Calculated properties

* titanium platinum tin silicide (Ti$_4$Pt$_4$Sn$_3$Si) (Amm2, No. 38): DFT-PBEsol formation energy from the elements -0.88 eV per atom